| formula | symmetry | functional | energy of mixing from YCu and YAu in the Pm-3m structure [meV/atom] |
|---|---|---|---|
| Y2CuAu | Fm-3m | CHGNet 0.3.0 (machine-learned potential) | -7.053 |